Computed values

compound  system  method  remark  wave number (harmonic) [cm^-1]
SiO2(101) (α-cristobalite, 4.9 single silanols/nm²)  band of the Si-O stretch of OH bonded to Hf and Si (one mode per cell) at the reacting site before the step O-HfCl3* + H2O2 → O-HfCl2(OOH)* + HCl (earlier: HfCl4 binds at O-H and loses Cl as HCl), computational cell 1.6 nm² in area  HSE06-D3(BJ)  such values missed their lab check in r2SCAN+rVV10; less sure, as it couples to atoms that were held  838